DFT results

Task: estimate the optB88-vdW//r2SCAN+rVV10 result for the reaction Ru(EtCp)(dmpd) → C14H19Ru* + H* (by C-H scission; Ru(EtCp)(dmpd) = (2,4-dimethylpentadienyl)(ethylcyclopentadienyl)ruthenium) at a full inhibitor layer of bis(dimethylamino)dimethylsilane (bound by SiMe2(NMe2)2 → SiC6H17N2* + ½ H2; 1.9 per nm²), less one molecule per cell, on Ru (0001), bare (slab cell with a surface area of 1.57 nm²) (remark: not checked against measurements).
Answer: reaction energy from the separated reactants to the adsorbed products -1.43 eV

Q: What does a collision-limit estimate on ωB97M(2)//PBE0-D3(BJ) give for the gas-phase reaction InMe2(acac) → InMe(acac) + Me (acac: acetylacetonato) (remark: not checked against measurements)?
A: The log10(k∞,max/s⁻¹) at 200 °C is -12.6, the log10(k∞,max/s⁻¹) at 300 °C is -7.1 and the log10(k∞,max/s⁻¹) at 400 °C is -3.3.